PET-MAD-S 1.6 (machine-learned potential) predicts that Cu2PbGeS4 [I-4] has a lowest ω_opt(Γ) (< 0 if imaginary) of 31.85 cm^-1.
PBE predicts that ordered Si0.5Ge0.5 [No. 26] has an E_f of 0.0 eV atom⁻¹.